Calculations on cubic CaRh₂Sn (space group Fm3̄m, #225) with DFT (r2SCAN) yield an absorption of a small sphere in water (400 to 700 nm) of 15 μm²/μm³ and an absorption of a small sphere in water (700 to 1350 nm) of 6.0 μm²/μm³.